- ScSe₄Y₄ (space group I4/m, #87): vdW-DF-cx D(E) averaged from about 0.2 eV below to about 0.2 eV above E_F 0.734 states/eV per atom
- La₂Pd₂Pt(001) surface (space group Immm, #71), 8.0 Å film: GGA-PBEsol γ_surf 1.4 J m-2
- InIr₇ (space group Fm3̄m, #225), neutral Ir on the In site, 32-atom cell: GGA-PBEsol D(E) averaged from about 0.4 eV below to about 0.4 eV above E_F 0.855 states/eV per atom
- Nb₂TiV (space group F4̄3m, #216): SevenNet-0 (machine-learned potential) bulk modulus K 147 GPa